rhombohedral Sc2Te3 (R-3m), neutral scandium vacancy, in the tellurium-rich limit, using a cell of 35 atoms | LDA (remark: doubtful: it includes the strain energy of another functional's geometry) | defect formation enthalpy ΔHf 1.43 eV
trigonal Ta2W2Se5Te3 (P3m1), neutral tellurium-on-tungsten antisite (next to 6 Se), 36-atom cell, chemical potentials of the pure elements | PBE+D3(BJ) | defect formation enthalpy ΔHf 3.43 eV
trigonal TaWN2 (P3m1), neutral tungsten-on-tantalum antisite, -1.2% biaxial (0001) strain, 36-atom supercell, elemental reference states | SevenNet-0 (machine-learned potential) | defect formation enthalpy ΔHf 1.70 eV
tetragonal Zr2GeSiO8 (I-4), neutral oxygen vacancy (next to 1 Si), 24-atom cell, chemical potentials of the pure elements | optB88-vdW (remark: doubtful: it includes the strain energy of another functional's geometry) | defect formation enthalpy ΔHf 5.99 eV
CuPt-ordered InGaP2, neutral phosphorus vacancy (next to 1 Ga and 3 In), 28-atom cell, chemical potentials of the pure elements | PBEsol | defect formation enthalpy ΔHf 2.17 eV
monoclinic MgZnSi2N4 (Pc), neutral silicon vacancy (site 1 of 2), 32-atom cell, chemical potentials of the pure elements | r2SCAN+D3(BJ)-ATM | defect formation enthalpy ΔHf 11.52 eV
tetragonal Ca4In2N (I41/amd), neutral interstitial carbon, 28-atom cell, chemical potentials of the pure elements | PET-OMat-S (machine-learned potential) | defect formation enthalpy ΔHf 1.77 eV
Cd3SeTe2 (P3m1), neutral Te-on-Se antisite (site 2 of 2), 36-atom cell, from the pure elements | LDA (remark: doubtful: it includes the strain energy of another functional's geometry) | defect formation enthalpy ΔHf 0.18 eV
SiO2 (Pna21), neutral O vacancy (site 2 of 2), 24-atom cell, Si-rich | PBEsol (remark: doubtful: it includes the strain energy of another functional's geometry) | defect formation enthalpy ΔHf 0.98 eV
spinel ZnGa2O4 (Fd-3m), neutral Ga-on-Zn antisite, 28-atom cell, from the pure elements | PBEsol | defect formation enthalpy ΔHf 0.80 eV
trigonal Al8P3As2Sb3 (P3m1), neutral arsenic-on-antimony antisite (site 1 of 3), 48-atom cell, chemical potentials of the pure elements | PBE | defect formation enthalpy ΔHf -0.92 eV
MoAl12 (Im-3), neutral Mo-on-Al antisite, 26-atom cell, Mo-rich | PET-OMAD-S (machine-learned potential) | defect formation enthalpy ΔHf 0.26 eV
orthorhombic TiPtSi (Pnma), neutral silicon-on-titanium antisite, 24-atom cell, chemical potentials of the pure elements | r2SCAN+rVV10 (remark: doubtful: it includes the strain energy of another functional's geometry) | defect formation enthalpy ΔHf 4.12 eV
TiNbMoSi6 (P2), neutral Mo-on-Ti antisite, 36-atom cell, from the pure elements | PBEsol | defect formation enthalpy ΔHf 0.45 eV
triclinic In5AlPAs5 (P1), neutral aluminum-on-arsenic antisite (site 5 of 5), 24-atom cell, chemical potentials of the pure elements | PBEsol+D3 (remark: doubtful: it includes the strain energy of another functional's geometry) | defect formation enthalpy ΔHf 2.16 eV
hexagonal Hf2S (P63/mmc), neutral sulfur vacancy, in the hafnium-rich limit, using a cell of 24 atoms | PET-MAD-S 1.6 (machine-learned potential) | defect formation enthalpy ΔHf 1.13 eV